{"compound": "ScZnIn", "space_group": "P63mc", "method": "DFT-PBEsol", "formation energy [eV atom⁻¹]": -0.43}
{"compound": "Ag2Cu2Al", "space_group": "P3m1, no. 156", "method": "PET-MAD-S 1.6 (machine-learned potential)", "formation energy [eV atom⁻¹]": 0.04}
{"compound": "Ca5LaN4", "space_group": "C2/m", "method": "r2SCAN+SOC", "remark": "doubtful: it includes the strain energy of another functional's geometry", "formation energy [eV atom⁻¹]": -0.98}
{"compound": "Cu2CrS4", "space_group": "I-42m, no. 121", "method": "r2SCAN+rVV10", "formation energy [eV atom⁻¹]": -0.50}
{"compound": "Rh3Cu7", "space_group": "C2/m, no. 12", "method": "DFT-r2SCAN", "formation energy [eV atom⁻¹]": 0.05}
{"compound": "Mg2Hg8SeS7Te2", "space_group": "C2, no. 5", "method": "SevenNet-0+D3(BJ) (machine-learned potential)", "formation energy [eV atom⁻¹]": -0.42}
{"compound": "Li2BrI", "space_group": "I-42d, no. 122", "method": "SevenNet-l3i5 (machine-learned potential)", "formation energy [eV atom⁻¹]": -1.47}
{"compound": "Fr2ThI6", "space_group": "P-3m1, no. 164", "method": "rev-vdW-DF2", "remark": "doubtful: it includes the strain energy of another functional's geometry", "formation energy [eV atom⁻¹]": -1.71}
{"compound": "Ti4FeNi", "space_group": "Cmmm", "method": "DFT-PBEsol", "formation energy [eV atom⁻¹]": -0.28}
{"compound": "VCd3Ga3", "space_group": "R-3m, no. 166", "method": "DFT-PBEsol", "formation energy [eV atom⁻¹]": 0.02}
{"compound": "Y4Ag4TeSe7", "space_group": "P3m1", "method": "DFT-r2SCAN", "formation energy [eV atom⁻¹]": -1.37}
{"compound": "In5GaP2Sb4", "space_group": "Cm, no. 8", "method": "AM05", "remark": "doubtful: it includes the strain energy of another functional's geometry", "formation energy [eV atom⁻¹]": -0.11}